{"compound": "AlO2Rb", "space_group": "I-42d", "system": "(1 1 0) surface, film 4.0 angstroms in thickness", "method": "WC", "VBM depth below vacuum [eV]": 4.3}
{"compound": "CdTe", "space_group": "Pnma", "system": "(0 0 1) surface, film 7.7 angstroms in thickness", "method": "MGGAC", "remark": "doubtful: the cells may differ in a second way, such as a distortion that only some of them made, so their differences needn't come from the stated change", "VBM depth below vacuum [eV]": 6.1, "measured": "CdTe (F-43m): ionisation energy 5.8 eV"}
{"compound": "Ag5F4Br", "space_group": "I4/m", "system": "(100) surface, 3.9 Å film", "method": "HSE06", "VBM depth below vacuum [eV]": 6.2}
{"compound": "ScInN2", "space_group": "Pmc21", "system": "(010) surface, 18.3 Å film", "method": "PBEsol", "VBM depth below vacuum [eV]": 5.3}
{"compound": "Pd2SeS3", "space_group": "P21", "system": "(100) surface, 5.8 Å film", "method": "rev-vdW-DF2", "VBM depth below vacuum [eV]": 5.4}
{"compound": "RbK5P2", "space_group": "P3m1", "system": "(11-20) surface, 11.3 Å film", "method": "r2SCAN+D3(BJ)-ATM", "VBM depth below vacuum [eV]": 2.3}
{"compound": "EuHfS3", "space_group": "Pnma", "system": "(1 0 0) surface, film 14.1 angstroms in thickness", "method": "r²SCAN", "VBM depth below vacuum [eV]": 4.3}
{"compound": "BiBrPo", "space_group": "P3m1", "system": "free-standing 2D crystal, 2L", "method": "MS2", "remark": "doubtful", "VBM depth below vacuum [eV]": 4.3}
{"compound": "WMo2S6", "system": "sheet", "method": "WC", "VBM depth below vacuum [eV]": 5.9}
{"compound": "Na3Ba3AsSb2", "space_group": "P-62m", "system": "(10-10) surface, 14.4 Å film", "method": "r²SCAN", "VBM depth below vacuum [eV]": 2.9}
{"compound": "In3NP2", "space_group": "Imm2", "system": "(100) surface, 7.9 Å film", "method": "HSE06", "VBM depth below vacuum [eV]": 5.8}
{"compound": "ordered GaP0.4Sb0.6", "space_group": "R3m", "system": "(11-20) surface, film 6.2 angstroms in thickness", "method": "PBEsol", "VBM depth below vacuum [eV]": 4.9}